SiMe3(NMe2) adsorbed on amorphous SiO2 with 4.1 Si-CH3 per nm², undissociated, 0.69 molecules/nm²
functional: RPA@PBEsol//r2SCAN+rVV10
remark: not checked against measurements; one small patch, and a learned potential made the glass
adsorption energy (negative if bound): -0.43 eV

chlorine atom bound to the bare molybdenum(110) surface, surface coverage 0.89 /nm²
functional: rev-vdW-DF2
remark: the same calculation in r2SCAN+rVV10 missed its lab check
adsorption energy (negative if bound): -4.43 eV
adsorption energy (against half a free Cl2 molecule): -3.01 eV

B2H6 on 1 ML H-capped 4H-SiC(0001) (one H atop each top Si), undissociated, 1.02 molecules/nm²
functional: r2SCAN+rVV10
remark: not checked against measurements
adsorption energy (negative if bound): -0.16 eV

NH on the bare tungsten (110) surface, undissociated, 0.88 molecules/nm²
functional: r2SCAN+rVV10
remark: this method missed its lab check
adsorption energy (negative if bound): -6.17 eV

CF2 adsorbed on hydroxylated β-Ga2O3(010), with 5.8 terminal OH and 5.8 bridging OH per nm², coverage 0.73 per nm², intact
functional: ωB97M-V//r2SCAN+rVV10
remark: not checked against measurements; at best metastable, as a reacted form is lower in r2SCAN+rVV10; a bond of the surface opens
adsorption energy (negative if bound): -1.56 eV

PF3 adsorbed on Ir(111) already carrying 5.0 P adatoms per square nanometre, slab cell with a surface area of 1.61 nm²
functional: rev-vdW-DF2
remark: this method missed its lab check on clean surfaces; the surface itself rearranges; the layer rearranges into a higher form than its reference, and a lower one may exist
adsorption energy (negative if bound): -1.40 eV

NbCl5 on Si-terminated NbSi2(10-12)
functional: rev-vdW-DF2
remark: this method missed its lab check
adsorption energy (negative if bound): -2.58 eV
formation energy (against Nb(s), HCl(g) and H2(g)): -6.11 eV

octafluorocyclobutane adsorbed on bare C54-TiSi2(001), coverage 0.64 per nm², intact
functional: optB88-vdW
remark: not checked against measurements; the thin slab distorts; the surface is metastable, as it has a lower form; at best metastable, as a reacted form is lower in r2SCAN+rVV10
adsorption energy (negative if bound): -0.49 eV

adsorbed C2H4 on bare amorphous InGaZnO4, undissociated, 0.86 molecules/nm²
functional: r2SCAN+rVV10
remark: not checked against measurements; one small patch, and a learned potential made the glass; a bond of the surface opens
adsorption energy (negative if bound): -1.36 eV

AlH3(N(CH3)3) adsorbed on Al-terminated RuAl(100)
functional: optB88-vdW//rev-vdW-DF2
remark: the same calculation in rev-vdW-DF2 missed its lab check
adsorption energy (negative if bound): -2.07 eV
formation energy (against Al(s), CH4(g), NH3(g) and H2(g)): 0.31 eV

AlMe2Cl adsorbed on bare Ge(111), with adatoms and rest atoms (2×2), undissociated, 0.60 molecules/nm²
functional: RPBE-D3//r2SCAN+rVV10
remark: the same calculation in r2SCAN+rVV10 missed its lab check; counts from the monomer, though the vapour can be largely dimers
adsorption energy (negative if bound): -0.92 eV

Si3H8 adsorbed on Ni/Si-terminated NiSi(010) (axes b < a < c)
functional: r2SCAN+rVV10//rev-vdW-DF2
remark: the same calculation in rev-vdW-DF2 missed its lab check; an adsorbate has partly split; some starts fell apart, so it may be short-lived
adsorption energy (negative if bound): -1.88 eV
formation energy (against SiH4(g) and H2(g)): -1.70 eV

H2 adsorbed on the Mo/N-terminated (001) surface of β-Mo2N
functional: optB88-vdW//rev-vdW-DF2
remark: the same calculation in rev-vdW-DF2 missed its lab check
adsorption energy (negative if bound): -0.55 eV

Ru(acac)2(CO)2 adsorbed on Ru(0001) precovered with 15.7 Si per nm², 1.59 nm² cell, acac: acetylacetonate
functional: r2SCAN+rVV10//rev-vdW-DF2
remark: the same calculation in rev-vdW-DF2 missed its lab check on clean surfaces; the search may have missed a lower arrangement of the layer
adsorption energy (negative if bound): -0.90 eV

H2O2 adsorbed on the clean AlN(10-10) surface, undissociated, 1.08 molecules/nm²
functional: HSE06-D3//r2SCAN+rVV10
remark: not checked against measurements; at best metastable, as a reacted form is lower in r2SCAN+rVV10
adsorption energy (negative if bound): -1.79 eV

Ta(NtBu)(NEt2)3 adsorbed on hydroxylated monoclinic HfO2(-111), with 2.3 terminal OH, 2.3 bridging OH and 2.3 H2O per nm², undissociated, 0.57 molecules/nm²
functional: ωB97M-V//r2SCAN+rVV10
remark: not checked against measurements
adsorption energy (negative if bound): -1.38 eV

adsorbed C2H2 on Cu(111)
functional: rev-vdW-DF2
remark: this method missed its lab check
adsorption energy (negative if bound): -1.47 eV
formation energy (against CH4(g) and H2(g)): 3.03 eV

N2H4 adsorbed on chlorinated rutile TiO2(110) with 2.6 terminal and 2.6 bridging Cl per nm², undissociated, 0.87 molecules/nm²
functional: HSE06-D3//r2SCAN+rVV10
remark: not checked against measurements; depends on the slab's thickness
adsorption energy (negative if bound): -2.23 eV

TiI4 adsorbed on hydroxylated α-Al2O3(0001), with 15.3 bridging OH per nm², coverage 0.73 per nm², intact
functional: RPBE-D3//r2SCAN+rVV10
remark: not checked against measurements
adsorption energy (negative if bound): -1.48 eV

CHCCCH on the Si-terminated IrSi(011) surface (axes b < a < c)
functional: optB88-vdW//rev-vdW-DF2
remark: the same calculation in rev-vdW-DF2 missed its lab check
adsorption energy (negative if bound): -2.81 eV
formation energy (against CH4(g) and H2(g)): 5.90 eV

AlCpI2 adsorbed on Al/Co-terminated CoAl(110)
functional: rev-vdW-DF2
remark: this method missed its lab check; a bond is so stretched that an adsorbate may be little more than its pieces; close to its periodic image, so may depend on the cell's size
adsorption energy (negative if bound): -4.19 eV
formation energy (against Al(s), CH4(g), HI(g) and H2(g)): -0.31 eV

atomic O on free-standing single-layer MoS2, surface coverage 0.72 /nm²
functional: RPA@PBEsol//r2SCAN+rVV10
remark: not checked against measurements
adsorption energy (negative if bound): -2.77 eV

adsorbed CH3CH(CH3)OH on Co(0001)
functional: r2SCAN+rVV10//rev-vdW-DF2
remark: the same calculation in rev-vdW-DF2 missed its lab check
adsorption energy (negative if bound): -0.85 eV
formation energy (against CH4(g), H2O(g) and H2(g)): 1.53 eV

CH4 on Al-terminated θ-CuAl2(001) with 8.2 preadsorbed CH3 per nm², slab cell with a surface area of 1.46 nm²
functional: RPBE//rev-vdW-DF2
remark: the same calculation in rev-vdW-DF2 missed its lab check on clean surfaces
adsorption energy (negative if bound): 0.05 eV
change in adsorption energy from the clean surface (positive if weaker): 0.00 eV